DFT results

Q: What does PBE0@PBE give for Ba2ZrPbO6 (space group Fm-3m) (+1.5% (111) biaxial strain)?
A: The theoretical band gap is 4.39 eV.